Calculated properties

Task: estimate the r²SCAN result for Y4Pt9Al24 (space group P-1, no. 2).
Answer: minimum platinum–aluminum bond distance d_min 2.50 angstrom and minimum yttrium–aluminum bond distance d_min 3.06 angstrom